{"compound": "tetragonal Zn2IrRh9", "space_group": "P4/mmm, No. 123", "system": "193Ir Mössbauer spectrum", "method": "r2SCAN", "isomer shift (IS) at the Ir site relative to Ir metal [mm/s]": 0.72}
{"compound": "monoclinic IrV2Ge", "space_group": "P21/m, No. 11", "system": "193Ir Mössbauer spectrum", "method": "r2SCAN", "isomer shift (IS) at the Ir site relative to Ir metal [mm/s]": 0.79}